Calculated properties

With DFT-PBEsol, we obtain for rutile TiO2 with 2 Nd for Ti and 1 O vacancy in 12 formula units (lowest arrangement found, stress-free, space group P1, the ideal rutile cell's axes a ≤ b, single domain at 0 K and fixed strain) (remark: the same calculation in r2SCAN+rVV10 missed its lab check; the rutile cell is partly reconstructed; the rutile cell can't hold a distortion that may lower it; the cell is polar, so this may be a frozen ferroelectric's response; undoped rutile TiO2 comes out much too soft) a lowest principal static permittivity of 35.7, a middle principal static permittivity of 52.8 and a highest principal static permittivity of 57.5.
Calculations on Be-doped rutile TiO₂ with 1 Be replacing Ti and 1 O vacancy per 16 formula units (lowest arrangement found, stress-free, space group P1, the ideal rutile cell's axes a ≤ b, single domain at 0 K and fixed strain) with r2SCAN+rVV10 with PBEsol's Born charges and ε∞ (remark: this method missed its lab check; the rutile cell is partly reconstructed; the rutile cell can't hold a distortion that may lower it; the cell is polar, so this may be a frozen ferroelectric's response; undoped rutile TiO2 comes out much too soft) yield a lowest principal static permittivity of 72.1, a middle principal static permittivity of 111 and a highest principal static permittivity of 202.
With r2SCAN+rVV10 with PBEsol's Born charges and ε∞, we obtain for TiO₂ (anatase, 8 f.u. cell, 3 Ge in place of Ti) (one quasi-random cell, stress-free, space group P2, the ideal anatase cell's axes a ≤ b, single domain at 0 K and fixed strain) (remark: this method missed its lab check) a lowest principal static permittivity of 18.7, a middle principal static permittivity of 24.8 and a highest principal static permittivity of 29.6.
Calculations on a rutile-type TiO₂–SiO₂ superlattice with (001) interfaces (1 and 1 cation planes in turn, stress-free, space group Cmmm, the ideal rutile cell's axes a ≤ b, single domain at 0 K and fixed strain) with DFT (LDA) (remark: the same calculation in r2SCAN+rVV10 missed its lab check; functionals disagree over twofold along one direction; undoped rutile TiO2 comes out much too soft) yield a lowest principal static permittivity of 18.9, a middle principal static permittivity of 31.0 and a highest principal static permittivity of 206.
Calculations on rutile TiO2 with 1 Sn for Ti in 8 formula units ((001) film at -2% biaxial strain, space group C2/m, the ideal rutile cell's axes a ≤ b, single domain at 0 K and fixed strain) with DFT-PBEsol (remark: the same calculation in r2SCAN+rVV10 missed its lab check; a very soft mode makes the permittivity uncertain normal to the film; functionals disagree over twofold along one direction; functionals give different space groups; undoped rutile TiO2 comes out much too soft) yield a lowest principal static permittivity of 161, a middle principal static permittivity of 233 and a highest principal static permittivity of 680.
Calculations on Sn-substituted rutile TiO₂ (3 Sn_Ti per 8-f.u. cell) (one quasi-random cell, stress-free, space group Imm2, the ideal rutile cell's axes a ≤ b, single domain at 0 K and fixed strain) with DFT (LDA) (remark: the same calculation in r2SCAN+rVV10 missed its lab check; functionals give different space groups; the cell is polar, so this may be a frozen ferroelectric's response; undoped rutile TiO2 comes out much too soft) yield a lowest principal static permittivity of 45.1, a middle principal static permittivity of 50.7 and a highest principal static permittivity of 63.5.
Calculations on a perovskite cell of 8 BaTiO₃ units with 1 of its titanium atoms replaced by germanium (stress-free, space group R3m, pseudocubic axes a ≤ b ≤ c, single domain at 0 K and fixed strain) with DFT (LDA) (remark: the same calculation in r2SCAN+rVV10 missed its lab check; the cell is polar, so this may be a frozen ferroelectric's response) yield a lowest principal static permittivity of 77.4, a middle principal static permittivity of 131 and a highest principal static permittivity of 131.
Calculations on (Y, Cl) co-doped rutile TiO₂ with 1 Y replacing Ti and 1 Cl replacing O in 8 formula units (lowest arrangement found, stress-free, space group Cm, the ideal rutile cell's axes a ≤ b, single domain at 0 K and fixed strain) with DFT-PBEsol (remark: the same calculation in r2SCAN+rVV10 missed its lab check; the cell is polar, so this may be a frozen ferroelectric's response; undoped rutile TiO2 comes out much too soft) yield a lowest principal static permittivity of 19.0, a middle principal static permittivity of 44.2 and a highest principal static permittivity of 166.
Calculations on a rutile-type TiO₂–GeO₂ superlattice with (101) interfaces (1 and 1 cation planes in turn, stress-free, space group P21/c, the ideal rutile cell's axes, single domain at 0 K and fixed strain) with DFT (LDA) (remark: the same calculation in r2SCAN+rVV10 missed its lab check; undoped rutile TiO2 comes out much too soft) yield a lowest principal static permittivity of 34.1, a middle principal static permittivity of 211 and a highest principal static permittivity of 219.
Calculations on perovskite SrTiO3 with 1 Zr for Ti in 4 formula units ((001) film at +3% biaxial strain, space group P1, pseudocubic axes a ≤ b, single domain at 0 K and fixed strain) with r2SCAN+rVV10 with PBEsol's Born charges and ε∞ (remark: this method missed its lab check; a very soft mode makes the permittivity uncertain normal to the film; for one orientation of the dopants; the cell is polar, so this may be a frozen ferroelectric's response; its symmetry isn't settled; omits the quantum motion that keeps real SrTiO3 non-polar) yield a lowest principal static permittivity of 40.9, a middle principal static permittivity of 61.8 and a highest principal static permittivity of 344.
Calculations on the 8-formula-unit anatase TiO₂ cell containing 1 substitutional Ga_Ti and 1 interstitial H_i (lowest arrangement found, stress-free, space group P1, the ideal anatase cell's axes a ≤ b, single domain at 0 K and fixed strain) with r2SCAN+rVV10 with PBEsol's Born charges and ε∞ (remark: this method missed its lab check) yield a lowest principal static permittivity of 23.2, a middle principal static permittivity of 49.2 and a highest principal static permittivity of 54.3.
With DFT-PBEsol, we obtain for rutile TiO2 ((110) film at +0.5% biaxial strain, space group Ima2, the ideal rutile cell's axes a ≤ b, single domain at 0 K and fixed strain) (remark: the same calculation in r2SCAN+rVV10 missed its lab check; undoped rutile TiO2 comes out much too soft) a lowest principal static permittivity of 219, a middle principal static permittivity of 288 and a highest principal static permittivity of 1120.
With DFT (LDA), we obtain for a (111) SrTiO₃/SrHfO₃ perovskite SL (1 and 1 cation planes in turn, stress-free, space group P21/c, pseudocubic axes a ≤ b ≤ c, single domain at 0 K and fixed strain) (remark: the same calculation in r2SCAN+rVV10 missed its lab check; omits the quantum motion that keeps real SrTiO3 non-polar) a lowest principal static permittivity of 46.2, a middle principal static permittivity of 51.9 and a highest principal static permittivity of 58.4.
With DFT (LDA), we obtain for a rutile-type TiO₂–SnO₂ superlattice with (001) interfaces (3 and 3 cation planes in turn, stress-free, space group Amm2, the ideal rutile cell's axes a ≤ b, single domain at 0 K and fixed strain) (remark: the same calculation in r2SCAN+rVV10 missed its lab check; the cell is polar, so this may be a frozen ferroelectric's response; undoped rutile TiO2 comes out much too soft) a lowest principal static permittivity of 24.6, a middle principal static permittivity of 83.3 and a highest principal static permittivity of 85.2.
Calculations on LaAlO₃ with the perovskite structure ((111) film at -2% biaxial strain, space group C2/m, pseudocubic axes a ≤ b ≤ c, single domain at 0 K and fixed strain) with r2SCAN+rVV10 with PBEsol's Born charges and ε∞ (remark: not checked against measurements; its symmetry isn't settled) yield a lowest principal static permittivity of 21.8, a middle principal static permittivity of 22.7 and a highest principal static permittivity of 25.3.
Calculations on rutile TiO2 with 1 La for Ti and 1 Ta for Ti in 8 formula units (lowest arrangement found, stress-free, space group P1, the ideal rutile cell's axes a ≤ b, single domain at 0 K and fixed strain) with DFT (LDA) (remark: the same calculation in r2SCAN+rVV10 missed its lab check; the rutile cell is partly reconstructed; the cell is polar, so this may be a frozen ferroelectric's response; undoped rutile TiO2 comes out much too soft) yield a lowest principal static permittivity of 16.6, a middle principal static permittivity of 45.1 and a highest principal static permittivity of 49.6.